r²SCAN+rVV10 run on C14H16N2O8Zn (120) surface in P-1, No. 2, top layer HO, then H finished: outer atoms move out from slab middle (H) = 0.14 Å, outer atoms move out from slab middle (O) = -0.23 Å